DFT results

DFT-PBE gives SnSiO4 (110) in I4_1/amd (7.0 Å thick) an electron affinity of 6.12 eV.
rSCAN gives neutral antisite Se on the Ge sublattice (Se_Ge) (site 1 of 2) in a sheet of GeAsSe (calculated in a cell of 24 atoms) (remark: doubtful) an electron affinity of 4.28 eV.
PBE0@PBE gives the (100) surface of K2Zn6O7 in P42/mnm (10.8 Å film) an electron affinity of 3.33 eV.
DFT-PBE predicts that the (11-20) surface of InSc2N3 in P3m1 (5.2 Å film) has an electron affinity of 2.62 eV.
DFT (LDA) gives CuPt-ordered GaAlAs2 (11-20) (4.0 Å thick) an electron affinity of 3.82 eV.
rSCAN predicts that the (11-20) surface of SrGaSiH in P3m1 (8.4 Å film) has an electron affinity of 3.38 eV.
HSE06@PBE gives MgZnO2 (110) in P4/mmm (8.5 Å thick) an electron affinity of 2.88 eV.
HSE06@PBE gives a 2D form of Sb2SeTe2 in Pm (N = 2 layers) (remark: doubtful) an electron affinity of 4.43 eV.
DFT-PBE predicts that Te5Se (100) in C2 (11.7 Å thick) has an electron affinity of 4.57 eV.
PBE0 gives a 2D form of Hf2Zr3S10 an electron affinity of 4.69 eV.
DFT-PBE gives the (0001) surface of Sc2O3 in P-3m1 (5.6 Å film) an electron affinity of 3.12 eV.
r²SCAN+rVV10 gives a 2D form of BAs in P6_3/mmc (number of layers: 1) an electron affinity of 4.12 eV.